First-principles data

Within PBE, B2 MoTa is found to have a V/N of 16.9 Å³ per atom.
RbKVF6 in P21 was studied in PBE+U, where its largest local spin magnetic moment μ_spin equals 0.980 μB.